Computed values

| Compound | Symmetry | Case | Functional | Result |
|---|---|---|---|---|
| Sn₃GeO₈ | C2/m | +3% biaxial strain parallel to (001) | CHGNet 0.3.0+D3(BJ) (machine-learned potential) | strain-induced change in total energy 10.58 meV/atom; mean in-plane normal stress in the tension-positive convention 4.969 GPa |
| h-boron nitride | P6₃/mmc | (0001) plane strained biaxially by +3%, remaining dimensions unchanged | GFN1-xTB (tight binding) | strain-induced change in total energy 51.19 meV/atom; mean in-plane normal stress in the tension-positive convention 27.63 GPa |
| Al₂CTe | R3m | strained +4.5% in shear between [11̄00] and [0001] | rev-vdW-DF2 | strain-induced change in total energy 2.650 meV/atom; τ 0.931 GPa |
| marcasite-type ruthenium diantimonide | - | -1.2% biaxial strain parallel to (001) | SCAN | strain-induced change in total energy 6.636 meV/atom; mean in-plane normal stress in the tension-positive convention -4.213 GPa |